compound & symmetry & theory & result \\
\hline
orthorhombic sodium silver antimonide Na$_{2}$AgSb & Cmcm & r2SCAN+rVV10 & electron effective mass along [010] 0.24 m0; m$_{e}$*[001] 0.52 m0; effective mass of electrons along the crystallographic a axis 0.76 m0 \\
rhombohedral Ba-Ni-Rh compound Ba$_{2}$NiRh & R3m & r2SCAN+rVV10 & E$_{form}$ -0.14 eV atom⁻¹ \\